Computed values

r2SCAN+rVV10 run on P63/mmc Zn(10-10) on P2/c InTaO4(010) finished: shortest interatomic distance across the interface = 2.04 Å, interface dipole = 0.0806 eV
r2SCAN+rVV10 run on Pm-3m TbZn(110) on Pnma Bi2S3(100) finished: shortest interatomic distance across the interface = 2.35 Å, interface dipole = -0.698 eV
r2SCAN+rVV10 run on C2/m CuAl(001) on R-3m NaYS2(10-14) finished: shortest interatomic distance across the interface = 2.39 Å, interface dipole = 1.23 eV
r2SCAN+rVV10 run on hexagonal Hf3Al3C5(0001)/orthorhombic FeSe2(010) finished: shortest interatomic distance across the interface = 2.37 Å, interface dipole = -2.02 eV